Simulation summary

compound & symmetry & case & theory & remark & result \\
\hline
cubic gallium phosphide & - & ruthenium on the gallium site (Ru$_{\mathrm{Ga}}$), global-minimum configuration found for each charge state & r2SCAN & the spin is unsure; not checked against measurements & (−/0) thermodynamic transition level above the valence band edge 1.18 eV; pressure coefficient of the (0/-1) charge transition level with respect to the valence band edge 3 meV/GPa; pressure coefficient of the (0/-1) transition level relative to the conduction band, as depth below the CBM -22 meV/GPa \\
amorphous oxide of In and Ga in the atomic ratio 2:1 & - & Ga atom (bonded to 4 O; 3.48 Å from the defect) at an O vacancy holding one H (charge -1; as H on metal; the missing O was bonded to 3 In and 1 Ga; nearest metals In at 1.9 Å, Ga at 2.1 Å, In at 2.1 Å, In at 2.6 Å and In at 3.3 Å) & HSE06 on r2SCAN geometries & such values missed their lab check; a learned potential made the glass; the structure isn't a minimum in HSE06; it may ionize in a larger cell; metals trap two of the electrons, and in HSE06 such forms are almost never as stable as charge +1 & ⁷¹Ga quadrupole coupling constant (C_Q) 15.4 MHz \\
reaction Co(iPr-dad)2* → Co(CH3CH(CH3)NCHCNCH(CH3)CH3)(iPr-dad)* + H* on Co/Si-terminated CoSi(100) precovered with 10.2 H per nm² & - & 1.56 nm² cell, iPr-dad: 1,4-diisopropyl-1,4-diazabutadiene & r2SCAN+rVV10//rev-vdW-DF2 & the same calculation in rev-vdW-DF2 missed its lab check on clean surfaces' barriers; the slab's lower magnetic state isn't used; it binds differently on the clean surface & transition-state energy relative to that on the clean surface, both referenced to the gas phase 1.82 eV \\
one HF molecule on free-standing graphene with a trivacancy & - & dissociated and chemisorbed & HSE06-D3(BJ) on r2SCAN+rVV10 geometries & bonds of the sheet break open; one such state, which may not be the lowest & net spin magnetic moment μ$_{s}$ 2 μB \\
SiC & F-43m & Be on Si's site at the Si core of the Lomer edge dislocation, Burgers vector 1/2⟨110⟩, line along ⟨110⟩, glide plane (001), core structure: 5/7 ring, one defect per 12.3 Å of line & r2SCAN & the crystal between the cell's cores is strongly sheared & d$_{min}$(Be–X) in bulk, X = any neighboring atom, charge state -1 1.83 Å; Löwdin atomic charge on Be in the bulk (q = -1) 1.49 e; Hirshfeld-projected atomic moment of beryllium in the bulk for defect charge -1 0.05 μB \\
diamond cubic silicon & Fd-3m, cubic & pair made of a substitutional gold atom and the sodium interstitial (Au$_{\mathrm{Si}}$–Na$_{\mathrm{i}}$), charge +1, spin 1/2, about Cs symmetry, nucleus: Si with 3 Si at 2.28 to 2.47 Å, 1 Au at 2.49 Å and 1 Na at 2.57 Å, 3.84 Å from the atom with the most spin & HSE06 & the ground state is unsure; rough, as it's sensitive to the k-mesh; the isotropic part lacks core polarization & ²⁹Si principal hyperfine coupling constant (smallest in magnitude) 21.2 MHz; intermediate-magnitude principal value of the ²⁹Si hyperfine tensor 22.9 MHz; ²⁹Si A-tensor eigenvalue of greatest magnitude 34.4 MHz \\
amorphous In-Ga-Zn oxide (In:Ga:Zn = 2:1:1) & - & O atom (bonded to 1 In, 1 Ga and 1 Zn; 3.95 Å from the defect) at an O vacancy holding one H (charge -1; as H on metal; the missing O was bonded to 1 Ga and 2 Zn; nearest metals Zn at 1.6 Å, Ga at 1.6 Å, Zn at 2.6 Å, Zn at 2.7 Å and Zn at 3.4 Å) & LAK on r2SCAN geometries & such values missed their lab check; a learned potential made the glass; it may ionize in a larger cell; metals trap two of the electrons, and in HSE06 such forms are almost never as stable as charge +1 & ¹⁷O QCC (C_Q) 4.82 MHz \\
H_i in a-In-Sn-Zn-O (In:Sn:Zn = 3:1:2) & - & sample #5, 145 atoms & r2SCAN + transition-state theory & a learned potential made the glass; not checked against measurements & H/D diffusivity ratio, D$_{H}$/D$_{D}$, at 100 °C 1.9; H/D diffusivity ratio, D$_{H}$/D$_{D}$, at 200 °C 1.8; H/D diffusivity ratio, D$_{H}$/D$_{D}$, at 300 °C 1.7; H/D diffusivity ratio, D$_{H}$/D$_{D}$, at 400 °C 1.7 \\
GaAs(110) slab, initially bare, with Br surface coverage of 5.9 atoms per square nanometre & - & reaction 1/2 Br2(g) → Br(surface), 1.35 nm² slab cell & rev-vdW-DF2//r2SCAN+rVV10 & r2SCAN+rVV10 missed its lab check on metals; a rebuilt layer, which a real surface needn't reach & average reaction energy from zero to this coverage -1.56 eV; mean energy of reaction for raising the coverage from 4.4 per nm² to this value -1.71 eV \\
polar orthorhombic (Pca21) ZrO2 with Al on 3.12% of the cation sites and V on 3.12% of the cation sites & - & stress-free, one quasi-random Zr30AlVO64 cell, lowest unconstrained path found for polarization reversal in 32 formula units & r2SCAN+rVV10 & not checked against measurements & energy barrier to polarisation reversal, ΔE$_{b}$ 8.5 meV per formula unit \\
HCOOH* → HCOO* + H* on Rh(111) precovered with 1.3 hfac nm⁻² & - & 1.57 nm² cell, hfac: hexafluoroacetylacetonate & r2SCAN+rVV10//rev-vdW-DF2 & the same calculation in rev-vdW-DF2 missed its lab check on clean surfaces' barriers; any barrier to entering the layer is left out; the slab's lower magnetic state isn't used & transition-state energy relative to the gas-phase reactant -0.65 eV \\
monoclinic ZrO2 & P21/c & interstitial N, net spin 1 μB at charge +4 and 0 μB at charge +3, in a metastable form at charge +3 & HISS & one charge is never the lowest (negative U); such values missed their lab check & emission FWHM at 0 K for electron capture in charge state +4 0.77 eV \\
c-boron nitride & - & pair made of a vacancy on the nitrogen sublattice and the hydrogen interstitial (V$_{\mathrm{N}}$–H$_{\mathrm{i}}$), charge +1, spin 1/2, about C3v symmetry, nucleus: H with 1 B at 1.22 Å, part of the defect and with the most spin & PBEsol on HSE06 geometries & - & isotropic component of the ¹H hyperfine tensor 160 MHz; axial component b of the ¹H hyperfine tensor (with A∥ = a + 2b) 25.3 MHz; net spin within the atom's Voronoi cell 0.164 electrons \\
bare (110)-oriented GaSb substrate & - & etch step *GaCl + HCl(g) → *GaCl-Cl + H (on 1 Sb) (HCl splitting its H-Cl bond; once the site has reacted with 1 HCl), A$_{cell}$ = 1.58 nm² & r2SCAN+rVV10 & the saddle covers only a later part of the step; so low a frequency is only rough & lower bound on the imaginary frequency of the transition state 184 cm⁻¹ \\
amorphous Al$_{2}$O$_{3}$ with 7.2 F atoms/nm² & - & band of the antisymmetric Al-F stretch of F bonded to two Al (one mode per cell), 1.1 nm² per periodic cell & rev-vdW-DF2 & one small patch, and a learned potential made the glass & average bond length for the stretching mode 1.798 Å \\
NbN & Fm-3m & in tension along [211], other stresses relaxed & RPBE & in r2SCAN the structure is unstable, or nearly so, even before it's strained & Cauchy stress at 1% tensile strain 2.11 GPa; Cauchy stress at 2.5% tensile strain 5.46 GPa; Cauchy stress at 5% tensile strain 10.9 GPa; Cauchy stress at 7.5% tensile strain 15.2 GPa; Cauchy stress at 10% tensile strain 17.4 GPa; Cauchy stress at 12.5% tensile strain 19.9 GPa \\
wurtzite aluminum nitride & - & osmium on the aluminum site (Os$_{\mathrm{Al}}$), total spin moment of 3 μB in the -2 charge state and 2 μB in the -3 charge state & DD-r2SCAN & such barriers missed their lab check, and real ones can be far lower & classical activation energy for electron capture at charge -2, from the CC diagram 0.01 eV; Marcus barrier for electron capture in charge state -2 0.01 eV \\
free-standing 4-cation-layer (0001) slab of hexagonal P-3m1 La$_{2}$O$_{3}$ & - & 3 NH$_{3}$ adsorbed per side per 53 Å², (2×2) surface unit cell, indices of the 3.9 × 3.9 × 6.1 Å bulk cell & one-shot HSE06 on r2SCAN+rVV10 orbitals and geometries & this method missed its lab check; sensitive to the arrangement of H; the k-mesh can miss a band edge & E$_{vac}$ − E$_{VBM}$(bulk) averaged over both surfaces 4.58 eV \\
amorphous oxide of Ga and Zn in the atomic ratio 1:1 & - & Zn atom (bonded to 4 O; 4.00 Å from the defect) at an O vacancy holding one H (charge +1; as H on metal; the missing O was bonded to 2 Ga and 2 Zn; nearest metals Ga at 1.8 Å, Ga at 2.1 Å, Zn at 2.4 Å, Zn at 2.4 Å and Zn at 3.5 Å) & r2SCAN & not checked against measurements; a learned potential made the glass; without the cell's charged background, about 0.2 eV higher per unit of positive charge; with the core hole its sign may differ & initial-state Zn 1s binding energy relative to the average for zinc in the defect-free film 0.37 eV; initial-state zinc 1s core-electron binding energy minus that of the same atom without the defect -0.04 eV \\
ZrCl$_{4}$ on Si-H-terminated α-cristobalite SiO$_{2}$(101) (4.9 Si-H per nm²) & - & adsorbed without dissociation, 0.61/nm² & rev-vdW-DF2//r2SCAN+rVV10 & not checked against measurements & E$_{ads}$ (negative for stable adsorption) -0.27 eV \\
beta-gallium(III) oxide & - & carbon on the oxygen site (C$_{\mathrm{O}}$), charge -1, spin 1/2, on the O site with 3 Ga at a mean 1.87 Å, about Cs symmetry, nucleus: Ga with 4 O at 1.84 to 1.85 Å, 3.36 Å from the atom with the most spin, mean of 2 alike & r2SCAN on HSE06 geometries & the isotropic part lacks core polarization; in a test radical the isotropic part was over 25% off the all-electron value & A$_{iso}$(⁶⁹Ga) -6.12 MHz; ⁶⁹Ga anisotropic hyperfine parameter b (A∥ = a + 2b) 0.23 MHz \\
amorphous InGaZnO4 of low density (5.53 g/cm³) & - & In atom (neighbours O at 2.13, 2.17 and 2.17 Å; H at 2.04 Å; nearest metal Ga at 3.35 Å; 2.04 Å from the defect) with the most spin in its sphere at an O vacancy holding one H (charge 0; as H on metal; the missing O was bonded to 4 In; nearest metals In at 2.2 Å, In at 2.3 Å, In at 2.6 Å, In at 2.7 Å and Ga at 3.6 Å) & HSE06 on r2SCAN geometries & a learned potential made the glass; this form is never the stable one in HSE06 & s-projected atomic spin population (PAW sphere) 0.229 electrons; p spin population ρ$_{p}$ inside the atom's PAW sphere 0.069 electrons; d-projected spin population within the atomic PAW sphere 0.010 electrons \\
zinc-blende InP & F-43m & Mg on In's site next to Si on In's site, charge 0, Cs symmetry, local vibrational mode: the 7th highest of 12 found about its light atoms, mostly of atoms other than the defect's Si and Mg, in a phonon gap & r2SCAN & further local modes may be missing & fraction of the mode's kinetic energy on a P atom 2.28 Å from the defect's Si atom 0.27; fraction of the mode's kinetic energy on a P atom 2.31 Å from the defect's Si atom 0.15; fraction of the mode's kinetic energy on a P atom 2.54 Å from the defect's Mg atom 0.10; mode KE fraction on one P at 2.32 Å from defect Si (higher of 2 values) 0.09; mode KE fraction on one P at 2.51 Å from defect Mg (higher of 2 values) 0.07; kinetic energy fraction of the mode localized on the smaller contributor of the 2 P neighbors at 2.51 Å from the defect Mg 0.07 \\
a Ga vacancy near the interface of SiO2 on the polar faces of Al0.25Ga0.75N & - & 3.9 Å into the Al0.25Ga0.75N from interface 2, the N face, (000-1), of Al0.25Ga0.75N against SiO2, at a site bonded to 4 N & HSE06 & one site in one model; not converged with the cell's size; an unsure charge correction; this method missed its lab check & effective correlation energy U_eff at charge state -1 0.19 eV; effective correlation energy U_eff at charge state -2 0.54 eV \\